| crystal | space group | theory | remark | ΔH_mix relative to Y₇Ni₂Te₂ (Imm2) and Y₇Ni₂Se₂ (Imm2) [meV atom⁻¹] |
|---|---|---|---|---|
| orthorhombic Ni₂Y₇TeSe | Imm2 | r²SCAN+rVV10 | doubtful: it includes the strain energy of another functional's geometry | 1.830 |